| compound | symmetry | case | method | remark | top optical phonon [cm⁻¹] |
|---|---|---|---|---|---|
| TlCu3O2 | P2 | at 5 GPa | r2SCAN | without LO-TO splitting | 721 |
| NiP<sub>2</sub> | P2<sub>1</sub>/c, No. 14 | - | PET-OMAD-S (machine-learned potential) | without LO-TO splitting | 485 |